Computed values

Task: estimate the RPBE result for Ge at the Cu(111)/TaN(0001) coincidence interface with N-terminated WC-type TaN (area per solute 0.66 nm², supercell with 4:3 surface cells, rotation angle 30°, in-plane strains in TaN of -0.6% and -0.6%) (remark: not checked against measurements; an idealized interface, with no sites tried inside the TaN).
Answer: segregation energy from a substitutional site in bulk Cu (negative if bound) (most stable site) -0.06 eV